{"formula": "a-SiO2 with a surface OH coverage of 4.1 per nm²", "case": "reaction O-H* + Ru(dmpd)2 → O-Ru(dmpd)* + Hdmpd (Ru(dmpd)2 = bis(2,4-dimethylpentadienyl)ruthenium) at a full inhibitor layer of bis(dimethylamino)dimethylsilane (bound by SiMe2(NMe2)2 + H* → SiC4H12N* + C2H7N; 2.1 per nm²), less one molecule per cell,, A = 1.45 nm², P = 10 Pa", "xc": "transition-state theory on r²SCAN+rVV10", "remark": "not checked against measurements; one patch of a glass that a learned potential made; the reference layer relaxed to a lower form; the slab has a lower form; with estimated vibrations", "Arrhenius activation energy of the reaction from the adsorbed state (250 °C) [eV]": 1.21, "log10 of the prefactor of the reaction from the adsorbed state in s⁻¹ (250 °C)": 13.8, "log10 of the rate constant of the reaction from the adsorbed state in s⁻¹ (250 °C)": 2.2, "log10 of the reverse rate constant in s⁻¹ (250 °C)": 4.6, "Arrhenius activation energy of desorption of the gaseous product (250 °C) [eV]": 1.41, "log10 of the prefactor of desorption of the gaseous product in s⁻¹ (250 °C)": 19.7}
{"formula": "clean (110) surface of tungsten", "case": "reaction Ta(NtBu)(NMe2)3 → C10H26N4Ta* + H* (by C-H scission; Ta(NtBu)(NMe2)3 = (tert-butylimido)tris(dimethylamido)tantalum), A = 1.13 nm², P = 10 Pa", "xc": "transition-state theory on rev-vdW-DF2//r²SCAN+rVV10", "remark": "this method missed its lab check on sticking probabilities; with estimated vibrations", "Arrhenius activation energy of the reaction from the adsorbed state (250 °C) [eV]": 0.44, "log10 of the rate constant of the reaction from the adsorbed state in s⁻¹ (250 °C)": 9.1, "log10 of the reverse rate constant in s⁻¹ (250 °C)": -3.0, "log10 of the reaction probability per collision (250 °C)": 0.0}
{"formula": "clean (100) surface of TiN", "case": "reaction Mo(PhEt)2 → C16H19Mo* + H* (by C-H scission, on the surface's metal atoms; Mo(PhEt)2 = bis(ethylbenzene)molybdenum) at a full inhibitor layer of acetylacetone (enol) (bound by Hacac → C5H7O2* + ½ H2; 3.4 per nm²), less one molecule per cell,, A = 1.78 nm², P = 10 Pa", "xc": "transition-state theory on r²SCAN+rVV10", "remark": "not checked against measurements; its electronic state is in doubt; with estimated vibrations", "Arrhenius activation energy of the reaction from the adsorbed state (250 °C) [eV]": 1.86, "log10 of the prefactor of the reaction from the adsorbed state in s⁻¹ (250 °C)": 12.8, "log10 of the rate constant of the reaction from the adsorbed state in s⁻¹ (250 °C)": -5.1, "log10 of the reaction probability per collision (250 °C)": -17.5}
{"formula": "chlorinated m-HfO2(-111) (2.3 terminal Cl/nm², 6.9 bridging Cl/nm²)", "case": "reaction Cl* + BuSH → SBu* + HCl (BuSH = butanethiol), A = 1.31 nm², P = 10 Pa", "xc": "transition-state theory on ωB97M-V//r²SCAN+rVV10", "remark": "r2SCAN+rVV10 missed its lab check on sticking probabilities; includes the strain of a crowded layer", "Arrhenius activation energy of the reaction from the adsorbed state (250 °C) [eV]": 1.86, "log10 of the rate constant of the reaction from the adsorbed state in s⁻¹ (250 °C)": -6.8, "log10 of the reverse rate constant in s⁻¹ (250 °C)": 0.3, "log10 of the reaction probability per collision (250 °C)": -19.0}
{"formula": "clean (0001) surface of ruthenium", "case": "reaction Ru(EtCp)2 → C14H17Ru* + H* (by C-H scission; Ru(EtCp)2 = bis(ethylcyclopentadienyl)ruthenium) at a full inhibitor layer of acetic acid (bound by AcOH → C2H3O2* + ½ H2; 7.6 per nm²), A = 1.57 nm², P = 10 Pa", "xc": "transition-state theory on optB88-vdW//r²SCAN+rVV10", "remark": "not checked against measurements; from a constrained structure, not a true saddle; the inhibitors move aside, over an unknown barrier; with estimated vibrations", "Arrhenius activation energy of the reaction from the adsorbed state (250 °C) [eV]": 3.61, "log10 of the rate constant of the reaction from the adsorbed state in s⁻¹ (250 °C)": -21.9, "log10 of the reaction probability per collision (250 °C)": -35.1}
{"formula": "amorphous Si3N4 with surface densities of 4.3 NH2 and 4.3 NH per nm²", "case": "reaction [CH3O3S]* + Mo(CO)6 → [CH3O3S]Mo(CO)5* + CO at a full inhibitor layer of methanesulfonic acid (bound by MeSO3H + NH2* → CH3SO3* + NH3; 3.4 per nm²), A = 1.16 nm², P = 10 Pa", "xc": "transition-state theory on optB88-vdW//r²SCAN+rVV10", "remark": "not checked against measurements; its edge-sharing tetrahedra may be unusually reactive; one patch of a glass that a learned potential made; the slab has a lower form; with estimated vibrations", "Arrhenius activation energy of the reaction from the adsorbed state (250 °C) [eV]": 1.27, "log10 of the rate constant of the reaction from the adsorbed state in s⁻¹ (250 °C)": 0.7, "log10 of the reverse rate constant in s⁻¹ (250 °C)": 11.0, "log10 of the reaction probability per collision (250 °C)": -9.2}
{"formula": "a-Al2O3 with a surface OH coverage of 7.2 per nm²", "case": "reaction B2H6 → B2H6* (in which its B-H bond parts), A = 1.11 nm², P = 10 Pa", "xc": "transition-state theory on ωB97M-V//r²SCAN+rVV10", "remark": "r2SCAN+rVV10 missed its lab check on sticking probabilities; includes a surface proton's move; one patch of a glass that a learned potential made; the slab has a lower form; with estimated vibrations", "Arrhenius activation energy of the reaction from the adsorbed state (250 °C) [eV]": 0.52, "log10 of the rate constant of the reaction from the adsorbed state in s⁻¹ (250 °C)": 7.0, "log10 of the forward rate per site in s⁻¹, ignoring the reverse reaction (250 °C)": 0.7}